Formula  Space group  System  Method  Remark  Result
surface reaction Al(C2H5)2Cl_ads → Al(C2H5)Cl_ads + C2H5_ads at the Al/Rh-terminated (110) surface of RhAl  -  -  RPBE//rev-vdW-DF2  -  energy barrier for the surface reaction from the adsorbed initial state 0.38 eV; ETS − E(gas-phase reactant) -0.07 eV
otherwise H-passivated (110) surface of Si  -  band of the twist of SiH2 bonded to two Si (mixed with the rock of SiH3 bonded to Si; one mode per cell) at the reacting site before the step Si2H5* → SiH* + SiH4(g) (at two bonded surface atoms (Si-Si2H5 and Si-H)), 1.3 nm² surface cell  rev-vdW-DF2  not checked against measurements  infrared intensity per cell for polarization perpendicular to the surface 1.4 km/mol
TaN  P-62m, hexagonal  F bound to the Ta vacancy, minimum-energy V_Ta site, local environment of F: 3 Ta, 6 N  PBEsol on rescaled r2SCAN geometries  not checked against measurements  vacancy trapping energy of interstitial fluorine neglecting zero-point energy (positive when trapping is favorable) 1.89 eV; F–vacancy binding energy (relative to interstitial F, positive for attraction, with r2SCAN ZPE correction) 1.90 eV
a-In-Zn-O (cation ratio In:Zn = 5:1)  -  O atom (bonded to 4 In; 3.03 Å from the defect) (the lower in coupling of 2 such) at an O vacancy holding one H (charge +1; as H on metal; the missing O was bonded to 3 In and 1 Zn; nearest metals In at 2.0 Å, Zn at 2.5 Å, In at 2.6 Å, In at 2.8 Å and In at 3.0 Å)  r2SCAN meta-GGA  such values missed their lab check; a learned potential made the glass  C_Q (e²qQ/h) of ¹⁷O 1.22 MHz; asymmetry ηQ of the quadrupole coupling tensor 0.81
α-cristobalite SiO2(101) with 4.9 Q3 silanols (single Si-OH) per nm²  -  reaction O-Hf(OiPr)3* + H2O → O-Hf(OH)(OiPr)2* + iPrOH (co-reactant's ligand exchange; following O-H* + Hf(OiPr)4 → O-Hf(OiPr)3* + iPrOH; the grafted Hf is bonded to one O and one OH of the surface), 1.63 nm² supercell  HSE06-D3(BJ)//r2SCAN+rVV10  not checked against measurements; the reference surface relaxed to a lower form  adsorption energy before reaction (negative if bound) -0.76 eV; energy of reaction between isolated reactants and isolated products 0.18 eV; energy of the adsorbed products relative to the separated reactants, before desorption -0.60 eV; desorption energy E_des (gaseous product) 0.77 eV
rearranged form of hydroxylated hexagonal La2O3(0001), with OH, after adsorbing 6.7 HF per nm²  -  removal of one surface atom as H2O(g), 1.20 nm² cell  RPBE//r2SCAN+rVV10  not checked against measurements; a rebuilt layer, which a real surface needn't reach; an upper bound  energy of removal at the most favourable site found, using surface ligands where any are needed 0.70 eV
(O2)_i in a-InGaO (In:Ga = 1:5)  -  void-adjacent site whose q = 0 configuration is triplet O2 with neither O metal-bound  HISS  a learned potential made the glass; not checked against measurements, and a related check on crystals missed; one site in one model  (0/2-) charge transition level below the CBM 1.17 eV; (0/-) charge transition level below the CBM 1.37 eV; (-/2-) charge transition level below the CBM 0.97 eV
gas-phase reaction Ni(iPr-fmd)2 → Ni(iPr-fmd) + iPr-fmd  -  iPr-fmd: N,N'-diisopropylformamidinato  a collision-limit estimate on PBE0-D3(BJ)  not checked against measurements; a ground state's spin is unsure  log10 of an upper bound on the high-pressure rate constant in s⁻¹ at 200 °C -14.3; log10 of an upper bound on the high-pressure rate constant in s⁻¹ at 300 °C -7.9; log10 of an upper bound on the high-pressure rate constant in s⁻¹ at 400 °C -3.5
NO adsorbed on Al-terminated θ-CuAl2(001)  -  -  detailed balance with unit sticking on RPBE//rev-vdW-DF2  the same calculation in rev-vdW-DF2 missed its lab check on binding energies; some starts fell apart, so it may be short-lived  lg(k_des/s⁻¹) at T = 200 °C -10.9; lg(k_des/s⁻¹) at T = 300 °C -6.0; lg(k_des/s⁻¹) at T = 400 °C -2.7
CHF3 on bare alpha-Al2O3(0001)  -  non-dissociative adsorption, θ = 0.73 nm⁻²  rev-vdW-DF2//r2SCAN+rVV10  not checked against measurements  Ead (negative values indicate attraction to the surface) -0.69 eV
AlMe3 adsorbed on chlorinated rutile TiO2(110), with 2.6 terminal Cl and 2.6 bridging Cl per nm²  -  coverage 0.87 per nm², reacted: split into AlCH3 (on Cl and O) and C2H6 (unbound), 2 Al-C bonds opened and 1 C-C bond formed  RPBE-D3//r2SCAN+rVV10  not checked against measurements; electrons probably enter the slab's conduction band, so it's sensitive to the cell and method; depends on the slab's thickness; counts from the monomer, though the vapour can be largely dimers; other products may be lower  energy of reactive adsorption from the gas phase, negative for exothermic adsorption -3.13 eV
a-In-Zn-O (cation ratio In:Zn = 1:3)  -  O atom (bonded to 1 In and 3 Zn; 3.48 Å from the defect) at an O vacancy holding one H (charge -1; as H on metal; the missing O was bonded to 1 In and 3 Zn; nearest metals Zn at 1.5 Å, Zn at 1.7 Å, Zn at 1.8 Å, Zn at 2.6 Å and Zn at 2.9 Å)  LAK on r2SCAN geometries  such values missed their lab check; a learned potential made the glass; metals trap two of the electrons, and in HSE06 such forms are almost never as stable as charge +1; the sign means little, as η is near 1  C_Q (e²qQ/h) of ¹⁷O -2.15 MHz
InGaZnO4  P2/m, monoclinic  Al–Zn defect pair (Al_Ga–Zn_Ga), Ga and Zn ordered in rows, charge -1, atom: Zn with 5 O at 1.98 to 2.37 Å, part of the defect  r2SCAN meta-GGA  -  net Bader charge on Zn in the ground state 1.32 e; change in Zn Bader charge relative to the perfect crystal -0.01 e
Y3Pd2Si3  Cmcm, orthorhombic  r2SCAN-relaxed structure, a < b < c  LAK  -  product of bulk resistivity and electron mean free path for current along a, with constant mean free path 25.2 ×10⁻¹⁶ Ω m²; ρ₀λ product along b (constant mean free path approximation) 25.1 ×10⁻¹⁶ Ω m²; (ρ₀λ)_c, constant mean free path 82.5 ×10⁻¹⁶ Ω m²; resistivity-mean free path product ρλ in the constant-λ approximation (from the orientationally averaged conductivity) 32.7 ×10⁻¹⁶ Ω m²
an adlayer of N(CH3)2 on Sc/Si-terminated ScSi(010) (axes c < a < b)  -  1.16 nm² cell  RPBE//rev-vdW-DF2  not checked against measurements  average formation energy ΔE_form per adsorbed species at 0.9 adsorbates/nm², with gaseous CH4, NH3 and H2 as references 1.65 eV; average formation energy ΔE_form per adsorbed species at 1.7 adsorbates/nm², with gaseous CH4, NH3 and H2 as references 1.69 eV; average formation energy ΔE_form per adsorbed species at 2.6 adsorbates/nm², with gaseous CH4, NH3 and H2 as references 1.71 eV; average formation energy ΔE_form per adsorbed species at 3.4 adsorbates/nm², with gaseous CH4, NH3 and H2 as references 1.73 eV; average formation energy ΔE_form per adsorbed species at 5.2 adsorbates/nm², with gaseous CH4, NH3 and H2 as references 2.05 eV
pair of neutral Tc and Cd atoms in vacuum  -  lowest-lying electronic state obtained  scalar-relativistic r2SCAN  -  HOMO level at 0.35 Å separation -5.27 eV; HOMO level at 0.4 Å separation -4.09 eV; HOMO level at 0.45 Å separation -4.13 eV; HOMO level at 0.5 Å separation -4.71 eV; HOMO level at 0.6 Å separation -4.39 eV; HOMO level at 0.7 Å separation -3.94 eV
reaction RuCl2(CO)2* → RuCl(CO)2* + Cl* on Ru/Si-terminated CsCl-type RuSi(110)  -  -  optB88-vdW//rev-vdW-DF2  this method puts whole depositions too far uphill  reaction energy with each species adsorbed separately 0.22 eV
pristine Ru(0001)  -  tetrakis(dimethylamido)hafnium adsorbed on a full inhibitor layer of butylamine (bound by BuNH2 → C4H10N* + ½ H2; 2.5 per nm²), less one molecule per cell,, supercell area 1.57 nm², p_gas = 10 Pa  transition-state theory on r2SCAN+rVV10  not checked against measurements; with estimated vibrations  lg θeq for molecular adsorption at 250 °C, with no reactions considered -0.5
2H-phase MoSe2 (P63/mmc) with 4.17% Nb-for-Mo substitution (dopant concentration 6.7×10²⁰ cm⁻³)  -  layered bulk, neutral dopants in a periodic supercell, undoped r2SCAN+rVV10 lattice parameters, without SOC  r2SCAN on r2SCAN+rVV10 geometries  not checked against measurements  energy of the conduction valley at 0.25 of the way from K to H relative to the band edge (undoped host) 0.179 eV; change on doping in the energy of the conduction valley at 0.25 of the way from K to H relative to the band edge 0.013 eV; depth of the valence valley at K below the valence band edge (undoped host) 0.323 eV; change on doping in the depth of the valence valley at K below the valence band edge -0.060 eV
AlN(10-10) surface with every top-layer Al capped by one NH2 and every top-layer N capped by one H  -  reaction N-AlMe(OiPr)* + H → N-AlMe(OCMe2)* + H2 (hydrogen abstraction by a radical; following N-H* + AlMe2(OiPr) → N-AlMe(OiPr)* + CH4; the grafted Al is bonded to one N and one NH2 of the surface), 0.93 nm² supercell  HSE06-D3(BJ)//r2SCAN+rVV10  not checked against measurements  energy of reaction between isolated reactants and isolated products -0.48 eV; energy of the adsorbed products relative to the separated reactants, before desorption -0.56 eV; desorption energy E_des (gaseous product) 0.08 eV
MnP-type WP  -  crystal structure from r2SCAN, cell edges b, a, c in order of increasing length  LAK  -  product of bulk resistivity and electron mean free path for current along a, with constant mean free path 13.8 ×10⁻¹⁶ Ω m²; ρ₀λ product along b (constant mean free path approximation) 17.0 ×10⁻¹⁶ Ω m²; (ρ₀λ)_c, constant mean free path 28.7 ×10⁻¹⁶ Ω m²; resistivity-mean free path product ρλ in the constant-λ approximation (from the orientationally averaged conductivity) 18.1 ×10⁻¹⁶ Ω m²
amorphous In-Ga oxide (In:Ga = 3:1)  -  O atom (bonded to 4 In; 3.43 Å from the defect) at an O vacancy (charge +2; the missing O was bonded to 2 In and 1 Ga; nearest metals In at 2.5 Å, In at 2.6 Å, Ga at 2.9 Å, Ga at 3.1 Å and In at 3.5 Å)  r2SCAN meta-GGA  not checked against measurements; a learned potential made the glass; without the cell's charged background, about 0.2 eV higher per unit of positive charge; with the core hole its sign may differ  O 1s binding energy shift in the initial-state approximation, relative to the O mean in the pristine film 0.30 eV; ΔEB(O 1s, initial state) with respect to the same site in the defect-free cell 0.06 eV
Au  Fm-3m, cubic  free-standing [111] nanowire (d = 0.77 nm), periodic cell containing 19 atoms  r2SCAN meta-GGA  partly reconstructed from the ideal cut  g(EF), electronic density of states per atom at the Fermi level 0.334 states/(eV atom)
gas-phase dissociative ionization e⁻ + HfMeCl → HfMe + Cl⁺ + 2 e⁻  -  -  r2SCAN-D4//ωB97X-D3(BJ)  not checked against measurements  thermochemical threshold at 0 K 18.34 eV